Y-doped wurtzite AlN with Y on 8.33% of cation sites, (0001)-oriented film at +1% biaxial strain, single Al₄₄Y₄N₄₈ special quasirandom structure, lowest unconstrained polarization-switching path found for 48 formula units by HSE06 on r2SCAN+rVV10 geometries => calculated band gap (at the transition state) 4.5 eV
hafnium zirconate in Pc, fluorine replacing oxygen complexed with tungsten replacing hafnium, polar orthorhombic phase, Hf and Zr in alternate (001) planes, charge +1, spin 1, on the O site with 2 Hf and 1 Zr at a mean 2.11 Å, about C1 symmetry, nucleus: Hf with 7 O at 2.03 to 2.24 Å, 3.42 Å from the atom with the most spin by r2SCAN on HSE06 geometries (remark: hardly checked against measurements for such a metal; the isotropic part lacks core polarization) => isotropic ¹⁷⁷Hf hyperfine coupling a 9.40 MHz, axial ¹⁷⁷Hf hyperfine coupling b (A∥ = a + 2b) 0.41 MHz
amorphous In-Ga-Zn-O (In:Ga:Zn = 1:1:4), Zn atom (bonded to 4 O at 1.95 to 2.07 Å), quenched, defect-free, sample ID 6 by LAK on r2SCAN geometries (remark: such values missed their lab check; a learned potential made the glass; the sign means little, as η is near 1) => quadrupole coupling C_Q of ⁶⁷Zn 12.9 MHz
SiH₃SiH₂–H bond-breaking step Si₂H₆* → SiH₃SiH₂* + H* on Si-terminated NiSi₂(111) with 7.8 CO nm⁻² preadsorbed, supercell area of 1.15 nm² by r2SCAN+rVV10//rev-vdW-DF2 (remark: the same calculation in rev-vdW-DF2 missed its lab check on clean surfaces' barriers; the layer has a lower arrangement that the search missed; the surface itself rearranges; counts from the reactant's rearranged layer; the top may be too high, as its layer is in a higher form than the reactant's; the layer is metastable; only an estimate, as no saddle converged) => energy of the transition state less that on the clean surface, both relative to the gas -0.07 eV
hexagonal La2O3 in P-3m1, Li on La's site, with the pure elements as reservoirs by r2SCAN with HSE06 band edges (remark: not checked against measurements) => formation energy with Fermi level in mid gap 5.08 eV, most stable charge with Fermi level in mid gap -2 e
dissociation of adsorbed Ti(CH₃)Cl₂ into adsorbed Ti(CH₃)Cl and adsorbed Cl on the Si-terminated (021) surface of C49-TiSi₂ (indexed with a < c < b) by rev-vdW-DF2 (remark: this method missed its lab check; the surface itself rearranges; the saddle has no imaginary mode on a rigid slab; the barrier may be far too high, as the path may not begin at the reactant's lowest pose; the saddle is mainly another motion than the bond's breaking) => activation barrier from the adsorbed reactant 0.59 eV
amorphous In-Zn oxide (In:Zn = 5:1), In atom (bonded to 5 O; 2.21 Å from the defect) at an O vacancy holding two H (charge 0; as two H on metals; the missing O was bonded to 3 In; nearest metals In at 1.8 Å, In at 2.2 Å, In at 2.3 Å, In at 3.1 Å and In at 3.3 Å) by DFT-r2SCAN (remark: not checked against measurements; a learned potential made the glass; includes a lasting rearrangement of the glass; with the core hole its sign may differ) => initial-state In 1s binding-energy shift (relative to its element's mean in the defect-free film) 0.47 eV, initial-state In 1s binding-energy shift (relative to the same atom without the defect) 0.27 eV
TiN(111) with a full NH adlayer extending the nitrogen sublattice, Ta atom (in C8H24N4Ta; bonded to 4 N, and to N of the surface) of the adsorbed product of the step N-H* + Ta(NMe2)5 → N-Ta(NMe2)4* + HNMe2, surface coverage 1.08 nm⁻² by RPBE ΔSCF on r2SCAN+rVV10 geometries (remark: not checked against measurements; an idealized termination; the product may have lower forms; less sure for a transition metal in a compound) => core-level Ta 4f7/2 binding-energy shift (relative to Ta bonded to 5 N in gaseous Ta(NMe2)5, after adding the adsorbate-free surface's work function) -2.02 eV
monoclinic zirconium oxide, gold replacing zirconium, total magnetic moment 0 μB for q = +1 and 1 μB for q = 0 by DFT-r2SCAN (remark: one charge is never the lowest (negative U); the host also self-traps holes; such energies were too low in their lab check) => vertical photoionization energy (hole release from charge +1) 3.46 eV
rutile SnO2 in P42/mnm, Ag on Sn's site, net spin 0 μB at charge +1 and 1 μB at charge 0 by DFT-r2SCAN (remark: such barriers missed their lab check, and real ones can be far lower) => Marcus capture barrier (electron capture at charge +1) 0.22 eV, classical capture barrier from the configuration-coordinate curves (hole capture at charge 0) 0.05 eV, Marcus capture barrier (hole capture at charge 0) 0.06 eV
the reaction SiClF3* → SiClF2* + F* on Si-terminated ZrSi2(021) (axes c < a < b) by rev-vdW-DF2 (remark: the saddle is mainly another motion than the bond's breaking) => F-Si distance in the transition state (breaking bond) 1.72 Å, magnitude of the transition state's imaginary frequency (rigid slab) 47 cm-1, net Bader charge on the adsorbate in the transition state -0.42 e, zero-point correction to the forward barrier -0.04 eV
theta-aluminium oxide, hafnium replacing aluminum complexed with interstitial hydrogen, charge +1, spin 1/2, on the Al site with 6 O at a mean 1.93 Å, about Cs symmetry, nucleus: O with 3 Al at 1.77 to 1.88 Å, 2.88 Å from the atom with the most spin by DD-PBE0 on HSE06 geometries (remark: this charge is never the stable one) => isotropic ¹⁷O hyperfine coupling a -53.9 MHz, axial ¹⁷O hyperfine coupling b (A∥ = a + 2b) -6.12 MHz, quadrupole coupling eQVzz/h of ¹⁷O 3.40 MHz, net spin on the atom (in its Voronoi cell) 0.048 electrons
HfO2 in P42/nmc, Rh on Hf's site by DFT-r2SCAN => distance from the Rh atom to its nearest neighbour, O (charge -3) 2.02 Å, displacement of the Rh atom from the lattice site (charge -3) 1.16 Å
reaction Ru(CH2CHCH2)2(cod)* → Ru(cyclo[CCH2CH2CHCHCH2CH2CH])(CH2CHCH2)2* + H* on Ru(0001) precovered with 7.5 O per nm², 1.59 nm² cell, cod: 1,5-cyclooctadiene by harmonic transition-state theory on RPBE//rev-vdW-DF2 (remark: the barrier may be too high, as the path starts above the reactants' lowest state; any barrier to entering the layer is left out; may be too fast, as any rise to the separated fragments isn't counted) => log10 of the reaction probability per collision from the gas (300 °C, if the layer doesn't block it) -23.4
OsAl in Pm-3m, Mn on Al's site by RPBE on r2SCAN geometries (remark: not checked against measurements) => solution energy (against bulk Mn and bulk Al) 0.47 eV
clean Co(0001), C atom (in CH3; bonded to 3 H, and to 3 Co of the surface) of the adsorbed product of the step OMe* → O* + CH3* (earlier: OMe is adsorbed alone), surface coverage 1.19 nm⁻² by r2SCAN ΔSCF on r2SCAN+rVV10 geometries (remark: the product may have lower forms) => core-level C 1s binding energy (from the Fermi level, calibrated to one measured line) 283.55 eV
Ru(acac)(CO)2 adsorbed on Al/Ru-terminated RuAl(110), acac: acetylacetonate by rev-vdW-DF2 => longest C-O bond length within the adsorbate 1.34 Å, longest Ru-C bond length within the adsorbate 2.04 Å
gas-phase dissociative ionization e⁻ + Si(OMe)3(acac) → Si(OMe)3 + acac⁺ (rearranged) + 2 e⁻, acac: acetylacetonato by ωB97M-V//ωB97X-D3(BJ) (remark: not checked against measurements) => thermochemical threshold energy at 0 K 12.78 eV
SnS-type monolayer of Pb₂STe (Pb and S above, Pb and Te below), structure relaxed starting from a polar configuration by r2SCAN+rVV10 (remark: not checked against measurements; another form is lower than the polar one) => lattice constant along the armchair axis 4.596 Å, lattice constant along the zigzag axis 4.402 Å, thickness between its outer atomic planes 2.97 Å, polar displacement of the metals along the armchair axis 0.282 Å, in-plane 2D polarization 181 pC/m, electrostatic potential step (vacuum above minus below) 0.235 V
SiO₂(101) (α-cristobalite, 4.9 single silanols/nm²), band of the rock of CH3 bonded to In (the lower in wavenumber of 2 such; 2 modes per cell) at the reacting site after the step Hf-O-H* + InMe3 → Hf-O-InMe2* + CH4 (earlier: HfCl4 binds at O-H and loses Cl as HCl, then H2O replaces the grafted group's Cl with OH, releasing HCl (three times)), 1.6 nm² surface cell by DFT-PBEsol (remark: such values missed their lab check in r2SCAN+rVV10; noisy force constants; the product may have lower forms; less sure, as it couples to atoms that were held) => harmonic wavenumber (intensity-weighted mean) 677 cm-1
the reaction CH3CH(CH3)OH* → CH3CH(CH3)O* + H* on Ir(111) precovered with 2.5 Me-amd per nm², 1.61 nm² cell, Me-amd: N,N'-dimethylacetamidinate by RPBE//rev-vdW-DF2 (remark: the reactant is unbound in this method, so this means little) => activation barrier from the adsorbed reactant 1.09 eV
non-crystalline In-Ga oxide of metal composition In:Ga = 1:5, O atom (bonded to 1 In and 2 Ga; 3.59 Å from the defect) at interstitial H (charge +1; as a hydroxyl; nearest metals Ga at 2.4 Å, Ga at 2.5 Å, Ga at 2.6 Å, Ga at 3.0 Å and Ga at 3.4 Å) by DFT-r2SCAN (remark: such values missed their lab check; a learned potential made the glass) => quadrupole coupling C_Q of ¹⁷O 5.98 MHz, field-gradient asymmetry η 0.37
cubic diamond (carbon), substitutional boron dopant complexed with a substitutional sulfur dopant, charge 0, spin 1/2, about Cs symmetry, nucleus: C with 4 C at 1.52 to 1.55 Å, 3.92 Å from the atom with the most spin, mean of 2 alike by PBEsol on HSE06 geometries => isotropic ¹³C hyperfine coupling a 25.6 MHz, axial ¹³C hyperfine coupling b (A∥ = a + 2b) 1.27 MHz, net spin on the atom (in its Voronoi cell) 0.016 electrons
β-trisilicon tetranitride, titanium replacing silicon complexed with interstitial hydrogen, total magnetic moment 1 μB for q = 0 and 0 μB for q = -1, metastable configuration at q = 0 by DFT-HSE06 (remark: a lower electronic state was found; one vibration describes it poorly; such values missed their lab check) => Huang Rhys factor (charge 0, from the geometry of charge -1) 12, effective phonon energy (charge 0, along the 0/-1 configuration coordinate) 148 meV, Huang Rhys factor (charge -1, from the geometry of charge 0) 51, effective phonon energy (charge -1, along the 0/-1 configuration coordinate) 76 meV
N₂TaTi in I4₁/amd, rhodium replacing tantalum, alloy with ordered site occupancies by PBEsol on r2SCAN geometries (remark: not checked against measurements) => solution energy (against bulk Rh and bulk Ta) 3.69 eV
cleavage of HCHO* into CH₂* and O* on Al/Cu-terminated η2-CuAl(001) (setting with b shortest and a longest) by rev-vdW-DF2 => C-O distance in the transition state (breaking bond) 2.33 Å, magnitude of the transition state's imaginary frequency (rigid slab) 245 cm-1, net Bader charge on the adsorbate in the transition state -2.13 e, zero-point correction to the forward barrier -0.10 eV
the reaction H2* → 2 H* on Rh(111) precovered with 4.0 CHC per nm², 1.01 nm² cell by r2SCAN+rVV10//rev-vdW-DF2 (remark: the same calculation in rev-vdW-DF2 missed its lab check on clean surfaces' barriers; the surface itself rearranges; an adsorbed state may be short-lived; the slab's lower magnetic state isn't used; the top lies below the separated reactants or products) => activation barrier from the adsorbed reactant -0.02 eV
non-crystalline Ga-Zn oxide of metal composition Ga:Zn = 2:1, Ga atom (bonded to 4 O at 1.79 to 1.89 Å), quenched, defect-free, sample ID 4 by LAK on r2SCAN geometries (remark: such values missed their lab check; a learned potential made the glass; the sign means little, as η is near 1) => quadrupole coupling C_Q of ⁷¹Ga -15.0 MHz
MgSe₈Zn₇ in F4̄3m, rhenium replacing magnesium, alloy with ordered site occupancies by DFT-r2SCAN (remark: this charge state isn't settled) => distance from the Re atom to its nearest neighbour, Se (charge 0) 2.55 Å, displacement of the Re atom from the lattice site (charge 0) 0.02 Å
rutile germanium oxide in P4₂/mnm, cobalt replacing germanium, total magnetic moment 1 μB for q = 0 and 0 μB for q = -1 by HISS (remark: such barriers missed their lab check, and real ones can be far lower) => classical capture barrier from the configuration-coordinate curves (hole capture at charge -1) 0.12 eV, Marcus capture barrier (hole capture at charge -1) 0.11 eV
amorphous InGaZnO₄ surface carrying 6.9 × 10¹⁴ OH/cm², band of the O-H stretch of weakly hydrogen-bonded OH bonded to two Zn (one mode per cell) at the reacting site before the step O-SiH3* + H2O → O-SiH2(OH)* + H2 (earlier: SiH3(NiPr2) binds at O-H and loses NiPr2 as HNiPr2), 1.2 nm² surface cell by DFT-PBEsol (remark: one small patch, and a learned potential made the glass) => mean length of the stretching bonds 0.985 Å
In₂O₃ in the amorphous state, O atom (bonded to 4 In; 3.92 Å from the defect) at an O vacancy holding one H (charge -1; as H on metal; the missing O was bonded to 4 In; nearest metals In at 1.9 Å, In at 2.2 Å, In at 2.4 Å, In at 2.4 Å and In at 3.4 Å) by DFT-r2SCAN (remark: not checked against measurements; a learned potential made the glass; it may ionize in a larger cell; metals trap two of the electrons, and in HSE06 such forms are almost never as stable as charge +1; includes a lasting rearrangement of the glass; without the cell's charged background, about 0.2 eV higher per unit of positive charge; with the core hole its sign may differ) => initial-state O 1s binding-energy shift (relative to its element's mean in the defect-free film) -0.14 eV, initial-state O 1s binding-energy shift (relative to the same atom without the defect) 0.02 eV